Calculated properties

At the HSE06 on r2SCAN geometries level, a Ga atom (neighbours O at 1.82, 1.82, 1.85 and 1.90 Å; nearest metal Zn at 3.25 Å; 3.27 Å from the defect) at interstitial H (charge +1; as a hydroxyl; nearest metals Ga at 2.5 Å, Ga at 2.7 Å, In at 2.8 Å, Ga at 3.3 Å and Ga at 3.9 Å) in amorphous InGaZnO4 of low density (4.75 g/cm³) (remark: such values missed their lab check; a learned potential made the glass; includes a lasting rearrangement of the glass) shows a gallium-71 quadrupolar coupling C_Q of 13.8 MHz and an asymmetry parameter of the nuclear quadrupole interaction of 0.64.
At the DFT-r2SCAN level, a Ga atom (bonded to 5 O; 2.51 Å from the defect) at interstitial H (charge +1; as a hydroxyl; nearest metals Ga at 2.5 Å, Ga at 2.6 Å, Ga at 2.6 Å, In at 2.8 Å and In at 2.9 Å) in indium gallium oxide (amorphous, 2 In per 1 Ga) (remark: such values missed their lab check; a learned potential made the glass) shows a gallium-71 quadrupolar coupling C_Q of -23.5 MHz and an asymmetry parameter of the nuclear quadrupole interaction of 0.44.
According to HSE06 on r2SCAN geometries, a Ga atom (bonded to 4 O; 3.65 Å from the defect) at an O vacancy holding one H (charge -1; as H on metal; the missing O was bonded to 1 In and 2 Ga; nearest metals Ga at 1.7 Å, In at 1.8 Å, Ga at 2.3 Å, Ga at 3.2 Å and Ga at 3.3 Å) in amorphous 1:4:1 indium-gallium-zinc oxide (remark: such values missed their lab check; a learned potential made the glass; metals trap two of the electrons, and in HSE06 such forms are almost never as stable as charge +1) has a gallium-71 quadrupolar coupling C_Q of 22.0 MHz.
According to DFT-r2SCAN, a Ga atom (bonded to 4 O; 3.81 Å from the defect) at an O vacancy holding two H (charge 0; as two H on metals; the missing O was bonded to 3 Ga; nearest metals Ga at 2.0 Å, Ga at 2.0 Å, Ga at 2.5 Å, Ga at 3.2 Å and Ga at 3.6 Å) in indium gallium oxide (amorphous, 1 In per 5 Ga) (remark: such values missed their lab check; a learned potential made the glass) has a gallium-71 quadrupolar coupling C_Q of 20.5 MHz and an asymmetry parameter of the nuclear quadrupole interaction of 0.06.
At the DFT-r2SCAN level, a Ga atom (bonded to 4 O at 1.79 to 1.87 Å) in amorphous 1:3:6 indium-gallium-zinc oxide (defect-free, melt-quenched sample 2) (remark: such values missed their lab check; a learned potential made the glass) shows a gallium-71 quadrupolar coupling C_Q of -17.5 MHz and an asymmetry parameter of the nuclear quadrupole interaction of 0.37.
According to DFT-r2SCAN, a Ga atom (bonded to 6 O; to 5 O without the defect; 3.68 Å from the defect) at an O vacancy (charge +2; the missing O was bonded to 3 Ga; nearest metals Ga at 1.7 Å, Ga at 2.0 Å, Ga at 2.0 Å, Ga at 3.0 Å and Ga at 3.5 Å) in Ga2O3 in the amorphous state (remark: such values missed their lab check; a learned potential made the glass; includes a lasting rearrangement of the glass) has a gallium-71 quadrupolar coupling C_Q of -24.0 MHz and an asymmetry parameter of the nuclear quadrupole interaction of 0.40.
At the HSE06 on r2SCAN geometries level, a Ga atom (bonded to 4 O and 1 H; to 5 O without the defect; 1.71 Å from the defect) at interstitial H (charge -1; as H on metal; nearest metals Ga at 1.7 Å, Ga at 1.7 Å, Ga at 2.8 Å, Ga at 3.1 Å and Zn at 3.3 Å) in amorphous In-Ga-Zn oxide (In:Ga:Zn = 2:1:1) (remark: such values missed their lab check; a learned potential made the glass; usually not the lowest form at this charge) shows a gallium-71 quadrupolar coupling C_Q of 12.6 MHz.
According to DFT-r2SCAN, a Ga atom (bonded to 4 O; 2.97 Å from the defect) at an O vacancy (charge +2; the missing O was bonded to 2 Ga and 1 Zn; nearest metals Zn at 2.6 Å, Ga at 3.0 Å, Zn at 3.1 Å, Ga at 3.1 Å and In at 3.1 Å) in amorphous In-Ga-Zn oxide (In:Ga:Zn = 1:1:4) (remark: such values missed their lab check; a learned potential made the glass; includes a lasting rearrangement of the glass) has a gallium-71 quadrupolar coupling C_Q of 19.1 MHz and an asymmetry parameter of the nuclear quadrupole interaction of 0.27.